Computed values

Ca1 Lu2 O4 (Pnma, no. 62), gap: own, wavelength: 589, thickness: 500 / r2SCAN with independent particles and r2SCAN's gap, at long wavelengths / static refractive index in the independent-particle approximation 2.03 / long-wavelength birefringence in the independent-particle approximation 0.045
La1 Sb3 Se2 Te7 (C222_1, no. 20), gap: HSE06, wavelength: 589, thickness: 50 / r2SCAN with independent particles and HSE06's gap, at long wavelengths / static refractive index in the independent-particle approximation 4.32 / long-wavelength birefringence in the independent-particle approximation 0.488
LiBO2 (R-3m), gap: HSE06, wavelength: 589, thickness: 500 / r2SCAN with independent particles and HSE06's gap, at long wavelengths / static refractive index in the independent-particle approximation 1.58 / long-wavelength birefringence in the independent-particle approximation 0.260
Pt5Hf4SnS20 (C2/m), gap: G0W0, wavelength: 1310, thickness: 500 / r2SCAN+rVV10 with independent particles and G0W0's gap, at long wavelengths / static refractive index in the independent-particle approximation 3.00 / long-wavelength birefringence in the independent-particle approximation 0.499
Nb2I5Br (Pmmn), gap: HSE06, wavelength: 589, thickness: 30 / r2SCAN+rVV10 with independent particles and HSE06's gap, at long wavelengths / static refractive index in the independent-particle approximation 2.73 / long-wavelength birefringence in the independent-particle approximation 0.764
Ca4 Hf1 O20 Si4 Ti3 (P-1, no. 2), gap: G0W0, wavelength: 266, thickness: 500 / r2SCAN with independent particles and G0W0's gap, at long wavelengths / static refractive index in the independent-particle approximation 1.85 / long-wavelength birefringence in the independent-particle approximation 0.123
Ba3 N1 Nb5 O14 (Pc, no. 7), gap: own, wavelength: 589, thickness: 500 / r2SCAN with independent particles and r2SCANh's gap, at long wavelengths / static refractive index in the independent-particle approximation 2.23 / long-wavelength birefringence in the independent-particle approximation 0.064
HfTiSn2O6 (R3m), gap: HSE06, wavelength: 589, thickness: 500 / r2SCAN with independent particles and HSE06's gap, at long wavelengths / static refractive index in the independent-particle approximation 2.38 / long-wavelength birefringence in the independent-particle approximation 0.131
Sb2 Ti1 Zn1 (I-42d, no. 122), gap: own, wavelength: 589, thickness: 500 / r2SCAN with independent particles and r2SCANh's gap, at long wavelengths / static refractive index in the independent-particle approximation 3.97 / long-wavelength birefringence in the independent-particle approximation 0.070
ZrTiTa4O8N4 (P-1), gap: own, wavelength: 589, thickness: 500 / r2SCAN with independent particles and r2SCANh's gap, at long wavelengths / static refractive index in the independent-particle approximation 2.57 / long-wavelength birefringence in the independent-particle approximation 0.115
Mo1 Nb1 O4 (P-42_1m, no. 113), gap: HSE06, wavelength: 633, thickness: 200 / r2SCAN+U with independent particles and HSE06's gap, at long wavelengths / static refractive index in the independent-particle approximation 2.57 / long-wavelength birefringence in the independent-particle approximation 0.144
Cr2 Gd1 O6 Sb1 (Pc, no. 7), gap: HSE06, wavelength: 589, thickness: 500 / r2SCAN with independent particles and HSE06's gap, at long wavelengths / static refractive index in the independent-particle approximation 2.33 / long-wavelength birefringence in the independent-particle approximation 0.068
MnWO4 (P2/c), gap: HSE06, wavelength: 193, thickness: 500 / r2SCAN with independent particles and HSE06's gap, at long wavelengths / static refractive index in the independent-particle approximation 2.25 / long-wavelength birefringence in the independent-particle approximation 0.193; vs experiment: refractive index 2.22 (huebnerite, at 589 nm), size of the birefringence 0.13 (hübnerite, single crystal, at 589 nm)
As11 Si3 (Pm, no. 6), gap: HSE06, wavelength: 589, thickness: 500 / r2SCAN with independent particles and HSE06's gap, at long wavelengths / static refractive index in the independent-particle approximation 3.53 / long-wavelength birefringence in the independent-particle approximation 0.310
N1 Nb1 O3 Zr1 (P2_1/c, no. 14), gap: G0W0, wavelength: 589, thickness: 500 / r2SCAN with independent particles and G0W0's gap, at long wavelengths / static refractive index in the independent-particle approximation 2.53 / long-wavelength birefringence in the independent-particle approximation 0.144
Ca2 Fe1 O6 Os1 (P2_1, no. 4), gap: own, wavelength: 589, thickness: 50 / r2SCAN+U with independent particles and r2SCAN+U's gap, at long wavelengths / static refractive index in the independent-particle approximation 2.68 / long-wavelength birefringence in the independent-particle approximation 0.057
Hg5 O14 S4 (C2, no. 5), gap: HSE06, wavelength: 589, thickness: 500 / r2SCAN with independent particles and HSE06's gap, at long wavelengths / static refractive index in the independent-particle approximation 1.95 / long-wavelength birefringence in the independent-particle approximation 0.485
Ca2AgO3 (P-1), gap: HSE06, wavelength: 589, thickness: 30 / r2SCAN with independent particles and HSE06's gap, at long wavelengths / static refractive index in the independent-particle approximation 2.40 / long-wavelength birefringence in the independent-particle approximation 1.035